monolayer SnSe2 on a polar monolayer of α-In2Se3-type Al2Se3, 1×1 on 1×1 cells, the polar layer strained to fit, as the polar layer's dipole switches from away from SnSe2 to toward it / optB86b-vdW (remark: not checked against measurements; rough, as the gap is nearly or fully closed) / change in the vacuum-to-vacuum electrostatic potential difference, Δ(φ_above − φ_below) 3.127 V / VBO change (SnSe₂ edge minus polar-layer edge) -1.439 eV / shift in CB offset, SnSe₂ edge minus polar-layer edge -1.582 eV / change in the average electrostatic potential at the SnSe₂ atoms relative to that at the polar-layer atoms 1.438 V